First-principles data

compound; space group; case; method; result; experiment
Li2SiO3; Cmc21; -; r²SCAN; "density 2.55 g/cm³; energy above competing phases -42 meV/atom; cohesive energy 5.46 eV/atom"; density 2.54 g/cm³ (single crystal)
ScTi3N4; C2/m; -; r²SCAN; formation energy -2.00 eV per atom; -
CdZn7O8; P3m1, no. 156; -; HSE; calculated band gap 2.22 eV; -
Ni2PtSi4; C2/m, no. 12; (310) face, no spin; r²SCAN; work function 4.68 eV; -